Simulation summary

Q: What does ωB97X-D3(BJ) give for the transition state of the gas-phase protolysis Al(CH3CH(CH3)O)(CH3)2 + CH3SH → Al(CH3S)(CH3)2 + CH3CH(CH3)OH (singlet path)?
A: The Al···O separation in the bond undergoing cleavage is 1.84 angstrom, the breaking-bond Al-O MBO is 0.73, the H···S separation in the bond undergoing cleavage is 1.55 angstrom, the breaking-bond H-S MBO is 0.61, the interatomic distance R(Al-S) of the incipient bond is 2.41 angstrom and the Mayer bond order of the forming Al-S bond is 0.63.